Task: estimate the the study of doping limits (r²SCAN, against HSE06's band edges) result for HfSn3O8 (P2/c, no. 13).
Answer: p-type pinning level E_pin − E_VBM 0.92 eV and n-type pinning energy below the CBM -1.26 eV

Q: What does DFT (r2SCAN) give for La12Sn3TcO24 (R-3, no. 148)?
A: The elastic shear modulus is 36 GPa and the Young's modulus (Y) is 99 GPa.

Task: estimate the r²SCAN+rVV10 result for Mg2Al2Se5 (C2, no. 5).
Answer: heat of formation -1.20 eV atom⁻¹

Task: estimate the DFT (r2SCAN) result for Hf6Pb3C4 (P-6m2).
Answer: density ρ 12.60 g/cc, energy above the lowest-energy combination of other phases 32 meV/atom, cohesive energy (E_coh) 6.71 eV atom⁻¹ and N(EF) 0.40 per eV per atom

Task: estimate the HSE06+D3 result for B15AsN16 (C2/m, no. 12).
Answer: magnetic moment per atom 0.00 μB/atom

Q: What does rev-vdW-DF2 give for Zr2TeI2 (Cm)?
A: The magnetic moment per atom is 0.00 μB/atom.

Q: What does DFT (r2SCAN) give for a Cu3In(BO3)2(01-18) slab (R-3, no. 148)?
A: The specific surface energy is 0.68 J m-2.

Task: estimate the DFT (r2SCAN) result for Rb4PbO4 (P-1, no. 2).
Answer: magnetic moment per atom 0.00 μB/atom

Q: What does DFT (r2SCAN) give for a NaY5W12O32(001) slab (P2/m, no. 10)?
A: The specific surface energy is 0.87 J m-2.

Task: estimate the DFT (r2SCAN) result for LuWO4Br (P4/nmm).
Answer: average volume per atom 20.8 Å3/atom

Q: What does r²SCAN+rVV10 give for Ba2BeAlO3N (C2/m, no. 12)?
A: The average volume per atom is 14.3 Å3/atom.

Q: What does DFT (r2SCAN) give for CrSi2P4 (R3m, no. 160)?
A: The maximum local magnetic moment is 1.83 μ_B, the μ0M is 0.00 T and the energy change from FM to the most stable non-FM ordering is -106 meV per magnetic atom.